non-crystalline HfO2 with 6.7 surface OH groups per square nanometer, reaction [C2H5O]* + Hf(NEtMe)4 → NEtMe* + [C2H5O]Hf(NEtMe)3 (Hf(NEtMe)4 = tetrakis(ethylmethylamido)hafnium) at a full inhibitor layer of ethanol (bound by EtOH + OH* → C2H5O* + H2O; 5.9 per nm²), less one molecule per cell,, 1.19 nm² cell, gas at 10 Pa / transition-state theory on HSE06-D3(BJ)//r²SCAN+rVV10 (remark: not checked against measurements; crowded by its periodic images; from a constrained structure, not a true saddle; one patch of a glass that a learned potential made; with estimated vibrations) / Arrhenius parameter E_a for the rate constant from the adsorbed state at 250 °C: 2.19 eV / log10(k/s⁻¹) from the adsorbed state at 250 °C: -9.1